AlAuCaSi2 in I-4m2
functional: HSE06
density of states within about 0.2 eV of the Fermi level: 0.174 states/eV per atom

CdSc2 in P63/mmc
functional: HSE06
density of states within about 0.2 eV of the Fermi level: 0.231 states/eV per atom
shear modulus (Hill average): 49.29 GPa
Young's modulus (Hill average): 119.2 GPa
elastic constant C11: 135.0 GPa
elastic constant C12: 50.15 GPa
elastic constant C13: 25.90 GPa

TiBe5 in P6/mmm, on the lattice of Be5Hf
functional: PBEsol
density of states within about 0.2 eV of the Fermi level: 0.338 states/eV per atom
Drude plasma energy (mean over directions): 3.161 eV
Drude plasma energy (in the basal plane): 3.138 eV
Drude plasma energy (along c): 3.207 eV
resistivity times mean free path, ρλ (mean over directions): 18.33 10⁻¹⁶ Ω m²
resistivity times mean free path, ρλ (in the basal plane): 17.71 10⁻¹⁶ Ω m²

Ge4C in R3m
functional: PBEsol
density of states within about 0.2 eV of the Fermi level: 0.157 states/eV per atom